A B dopant on a Ga site next to a Mn dopant on a Ga site in wurtzite GaN (P6_3mc) (charge 0, spin 2, about C1 symmetry, nucleus: Ga with 4 N at 1.93 to 1.96 Å, 3.28 Å from the atom with the most spin) was studied in HSE06 hybrid DFT (remark: the isotropic part lacks core polarization), where its smallest-magnitude principal value of the ⁶⁹Ga hyperfine tensor equals 12.5 MHz, its ⁶⁹Ga principal hyperfine coupling constant (second largest in magnitude) equals 13.1 MHz and its gallium-69 hyperfine parameter along the principal axis of strongest coupling equals 15.7 MHz.